formula  symmetry  case  method  heat of solution of As on Nb's site [eV]  heat of solution of As on Nb's site at saturation [eV]  change of volume by one atom of As on Nb's site [Å³]
NbB₃  C2/c  dilute solid solution of arsenic  r2SCAN  3.46  4.93  3.5